CaPdAg (Imma) / SevenNet-0 (machine-learned potential) / shear modulus (Hill average): 22.23 GPa / Young's modulus (Hill average): 60.77 GPa / Poisson's ratio (Hill average): 0.367 / longitudinal speed of sound in a polycrystal: 3.919 km/s / transverse speed of sound in a polycrystal: 1.796 km/s / elastic Debye temperature: 220.4 K
Ga2Al2B3N7 (#44) / r2SCAN / volume: 8.6 Å³/atom
epsilon-iron monosilicide (#198), uniaxial strain ε = -1.5% along [110] / r2SCAN / volume: 10.6 Å³/atom
TiMn2Se6 (#164), under 4 GPa / PBEsol+DMFT / largest lasting moment of a d shell in the paramagnet: 2.958 μB / largest instantaneous moment of a d shell: 3.232 μB
LiAgAlInS4 (I-4), +0.75% shear strain between [001] and [100] / DD-r2SCANH / computed band gap: 3.66 eV
Ge2S2SeTe (Cm), at 1 GPa / r2SCAN+D3(BJ) / density of states within about 0.2 eV of the Fermi level: 0.302 states/eV per atom
87R-silicon carbide (#160), biaxially strained by +2.4% in the (0001) plane, cell otherwise fixed / GFN1-xTB (tight binding) (remark: doubtful: the result may have an error that comes from the set-up or the analysis) / hole mass (harmonic mean over directions): 0.887 m_e [measured: unstrained SiC (phase not stated): hole mass = 1 m_e (mean value)]
TiV2Cr (#71) / MACE-MPA-0 (machine-learned potential) (remark: without LO-TO splitting) / highest zone-center phonon: 254 cm-1